{"formula": "rhombohedral MgHgO₂", "sg": "R-3m", "xc": "r²SCAN", "κL along the highest-κ direction at room temperature (r2SCAN, BTE) [W m-1 K-1]": 29.11}
{"formula": "orthorhombic Y₂Cu₂O₅", "sg": "Pnma", "xc": "r2SCAN+U", "remark": "without scattering by spins", "lattice thermal conductivity along the a axis at room temperature from the Boltzmann transport equation with r2SCAN+U [W m-1 K-1]": 6.42, "lattice thermal conductivity along the b axis at room temperature (BTE, r2SCAN+U) [W m-1 K-1]": 6.54, "c-axis lattice thermal conductivity at room temperature from the Boltzmann transport equation with r2SCAN+U [W m-1 K-1]": 6.59, "maximum directional κL at room temperature from the r2SCAN+U phonon Boltzmann transport equation [W m-1 K-1]": 6.59, "r2SCAN+U BTE mean phonon thermal conductivity at room temperature neglecting phonon-isotope scattering [W m-1 K-1]": 6.55}
{"formula": "SrGeSe2", "sg": "P21/c", "xc": "r2SCAN+rVV10", "formation energy per atom [eV/atom]": -1.29}
{"formula": "rhombohedral Na₂Sr₂Ag₁₅ (11-23)", "sg": "R-3m", "xc": "PBEsol", "surface energy per unit area [J m⁻²]": 0.85}